When L12 Co3Ti (space group No. 221) is calculated with r²SCAN, the C11 is 223 GPa, the C12 is 190 GPa and the C44 is 141 GPa. When Mg16PtAl12 (space group Cm) is calculated with r²SCAN, the C46 is -1.8 GPa.